Computed values

In3 Lu1 O6 [R32, no. 155] by DFT-r2SCAN -> bulk modulus K 173 GPa
ordered NaTa₀.₅Nb₀.₅Te₂ [P6̄m2, no. 187] by r2SCAN+rVV10 -> ΔEf -0.7 eV/atom
(0001)-oriented N3 Pt2 Ti4 surface [P3̄m1, no. 164] by DFT-PBEsol -> work function Φ 4.5 eV
Th3P4-type Th₃As₄ by r2SCAN+rVV10 -> ρ_calc 9.47 g/cm3, cohesive energy of the solid 6.04 eV/atom